vdW-DF-C09 predicts that 27R-SiC (space group R3m) (remark: doubtful: it includes the strain energy of another functional's geometry) has a heat of formation of -0.26 eV/atom. In experiments on SiC (cubic, F-43m), the formation enthalpy is -66.9 kJ/mol (298 K).
WC gives PbSi2C3 (space group P3m1) (remark: doubtful: it includes the strain energy of another functional's geometry) a heat of formation of 0.52 eV/atom.
DFT (PBE) predicts that tungsten molybdenum oxide (W2MoO9) (space group P-3m1) has a heat of formation of -2.05 eV/atom.
PET-OMat-S (machine-learned potential) gives cobalt silicide (CoSi) (space group Fm-3m) a heat of formation of 0.11 eV/atom. As measured, CoSi (P213) has a formation enthalpy of -100.3 kJ/mol.
SevenNet-0 (machine-learned potential) gives wurtzite ZnS (space group P63mc) a heat of formation of -0.81 eV/atom. As measured, ZnS (sphalerite, F-43m) has a formation enthalpy of -206 kJ/mol (298 K).
PBE+D3(BJ) predicts that Al8Te2Se3S3 (space group P3m1) has a heat of formation of -0.61 eV/atom.
PBE+D3(BJ) predicts that InGa7Se8 (space group P3m1) has a heat of formation of -0.55 eV/atom.
DFT (PBE) gives lead aluminum titanium oxide (PbAl2TiO6) (space group I-42m) (remark: doubtful: it includes the strain energy of another functional's geometry) a heat of formation of -2.37 eV/atom.
DFT (PBE) gives rutile TiO2 (remark: doubtful: it includes the strain energy of another functional's geometry) a heat of formation of -2.99 eV/atom. As measured, TiO2 (P42/mnm) has a formation enthalpy of -218 kcal/mol (rutile).
PET-MAD-S 1.6 (machine-learned potential) gives Li4GeCS6 (space group Cm) a heat of formation of -0.78 eV/atom.
PET-MAD-S 1.6 (machine-learned potential) predicts that vanadium niobium molybdenum carbide (V2NbMo2C5) (space group I4/mmm) has a heat of formation of -0.31 eV/atom.
DFT (PBE) predicts that VMoN2 (space group P63/mmc) has a heat of formation of -0.79 eV/atom.